Computed values

[DFT (PBEsol)] Sr3BiO6 [R-3], +1% uniaxial strain along [0001], other dimensions held (remark: doubtful: the average over energy may be far from the value at the Fermi level itself, and can even change the other way): electronic DOS in a window of about ±0.2 eV centered on the Fermi energy = 1.122 states/eV per atom
[v2-sregTM] In₃Au₃Ni₃Cu [P3m1]: electronic DOS in a window of about ±0.2 eV centered on the Fermi energy = 0.454 states/eV per atom
[r2SCAN meta-GGA] BiNi₄Ag₄ [I4/mmm]: electronic DOS in a window of about ±0.2 eV centered on the Fermi energy = 0.638 states/eV per atom, spin polarization near E_F = -41.05 %, maximum local spin moment = 0.637 Bohr magnetons
[r2SCAN+SOC] Hf3Pd2Al3 [P-62m], on the lattice of Hf3Pd2In3: electronic DOS in a window of about ±0.2 eV centered on the Fermi energy = 0.579 states/eV per atom
[MS0] AuAgNa₂Te₂ [P6̄m2]: electronic DOS in a window of about ±0.2 eV centered on the Fermi energy = 0.027 states/eV per atom
[DFT (PBEsol)] Cr₃Mo₂ [I4/mmm]: electronic DOS in a window of about ±0.2 eV centered on the Fermi energy = 0.756 states/eV per atom
[HSE06 hybrid DFT] Cu₄RuTa [F4̄3m]: electronic DOS in a window of about ±0.2 eV centered on the Fermi energy = 0.461 states/eV per atom
[r2SCAN meta-GGA] Al₂ZnCo [Cmcm]: electronic DOS in a window of about ±0.2 eV centered on the Fermi energy = 0.310 states/eV per atom, spin polarization near E_F = 7.24 %, Hill shear modulus = 66.40 GPa, E_VRH = 167.6 GPa, maximum local spin moment = 0.565 Bohr magnetons, polycrystalline Poisson's ratio ν (Hill average) = 0.262
[r2SCAN-L] Na3SbTe4 [C2/m], on the lattice of Ag3SbTe4: electronic DOS in a window of about ±0.2 eV centered on the Fermi energy = 0.854 states/eV per atom
[rev-vdW-DF2] BSe [Fm-3m]: electronic DOS in a window of about ±0.2 eV centered on the Fermi energy = 0.262 states/eV per atom, mean Fermi velocity ⟨v_F⟩ = 14.62 10⁵ m/s, Hill shear modulus = 81.65 GPa, E_VRH = 198.4 GPa, energy relative to the R3m phase = 1013 meV atom⁻¹, polycrystalline Poisson's ratio ν (Hill average) = 0.215
[HSE06 hybrid DFT] Hf3GaC [Cmcm]: electronic DOS in a window of about ±0.2 eV centered on the Fermi energy = 0.392 states/eV per atom
[LAK] Au₅Ir [C2/m]: electronic DOS in a window of about ±0.2 eV centered on the Fermi energy = 0.346 states/eV per atom, spin polarization near E_F = -6.04 %, maximum local spin moment = 0.903 Bohr magnetons
[optPBE-vdW] CoIr₂Zr₄ [R3̄m], under an applied pressure of 8 GPa: electronic DOS in a window of about ±0.2 eV centered on the Fermi energy = 0.733 states/eV per atom, spin polarization near E_F = 20.39 %, maximum local spin moment = 0.880 Bohr magnetons
[revTPSS] CdZr2Mo [P4/mmm]: electronic DOS in a window of about ±0.2 eV centered on the Fermi energy = 0.846 states/eV per atom
[DFT (PBEsol)] Pt₃Y [Pm3̄m], at the lattice parameters of YSn₃: electronic DOS in a window of about ±0.2 eV centered on the Fermi energy = 1.079 states/eV per atom
[r2SCAN meta-GGA] SbGaSe2Te [R3m], at 8 GPa (remark: doubtful: the average over energy may be far from the value at the Fermi level itself, and can even change the other way): electronic DOS in a window of about ±0.2 eV centered on the Fermi energy = 0.241 states/eV per atom
[DFT (PBEsol)] NiCaN [P4/mmm], uniaxial strain ∥ [001]: +1.6%: electronic DOS in a window of about ±0.2 eV centered on the Fermi energy = 0.530 states/eV per atom, mean Fermi velocity ⟨v_F⟩ = 4.309 10⁵ m/s, total energy per atom referenced to zero strain = 5.650 meV atom⁻¹, applied uniaxial stress (σ > 0 for tension) = 7.605 GPa
[HSE06 hybrid DFT] Au₄Zr [I4/m], +2% (001) biaxial strain: electronic DOS in a window of about ±0.2 eV centered on the Fermi energy = 0.199 states/eV per atom, total energy per atom referenced to zero strain = 2.739 meV atom⁻¹, direction-averaged in-plane stress σ_ip (positive for tension) = 1.331 GPa
[r2SCAN meta-GGA] InNi₄Au [P6̄m2]: electronic DOS in a window of about ±0.2 eV centered on the Fermi energy = 0.907 states/eV per atom
[LAK] PdIr₂Zr [P4/mmm]: electronic DOS in a window of about ±0.2 eV centered on the Fermi energy = 0.658 states/eV per atom, mean Fermi velocity ⟨v_F⟩ = 4.691 10⁵ m/s
[SOGGA] NiMo₄Ru [P3m1], under an applied pressure of 5 GPa: electronic DOS in a window of about ±0.2 eV centered on the Fermi energy = 0.931 states/eV per atom
[r2SCAN meta-GGA] Cd6Ni2Pt [P-3m1]: electronic DOS in a window of about ±0.2 eV centered on the Fermi energy = 0.455 states/eV per atom
[DFT (PBEsol)] NbO₂ [I4₁/amd], +3% (001) biaxial strain: electronic DOS in a window of about ±0.2 eV centered on the Fermi energy = 0.320 states/eV per atom, total energy per atom referenced to zero strain = 41.67 meV atom⁻¹, direction-averaged in-plane stress σ_ip (positive for tension) = 17.65 GPa
[DFT (PBEsol)] Ta3C4 [Immm], on the lattice of Ta3B4 (remark: doubtful: a control may not isolate what it is meant to, or may not be quite as described): electronic DOS in a window of about ±0.2 eV centered on the Fermi energy = 0.387 states/eV per atom
[DFT-LDA] BaSrNi2Sn2 [Cm], -0.75% biaxial strain in the (001) plane: electronic DOS in a window of about ±0.2 eV centered on the Fermi energy = 0.587 states/eV per atom
[TM] W₂TiGe₂ [P4/mbm]: electronic DOS in a window of about ±0.2 eV centered on the Fermi energy = 0.671 states/eV per atom
[LAK] Ag2CuSn2 [I4/mmm]: electronic DOS in a window of about ±0.2 eV centered on the Fermi energy = 0.330 states/eV per atom
[vdW-DF-cx] ordered In₀.₆Ga₀.₄P [R3̄m], at the lattice parameters of In₃Al₂P₅: electronic DOS in a window of about ±0.2 eV centered on the Fermi energy = 0.484 states/eV per atom
[DFT-LDA] CuPd₇ [Fm3̄m]: electronic DOS in a window of about ±0.2 eV centered on the Fermi energy = 1.577 states/eV per atom, Hill shear modulus = 61.72 GPa, E_VRH = 169.8 GPa, C11 = 272.4 GPa, C12 = 205.3 GPa, C44 = 92.72 GPa
[MS0] Y₂C [R3̄m]: electronic DOS in a window of about ±0.2 eV centered on the Fermi energy = 0.692 states/eV per atom, mean Fermi velocity ⟨v_F⟩ = 1.990 10⁵ m/s
[DFT-LDA] Au₄Ti [C2/m]: electronic DOS in a window of about ±0.2 eV centered on the Fermi energy = 0.486 states/eV per atom
[r2SCAN meta-GGA] W₂B [I4/mcm], under an applied pressure of 6 GPa: electronic DOS in a window of about ±0.2 eV centered on the Fermi energy = 0.528 states/eV per atom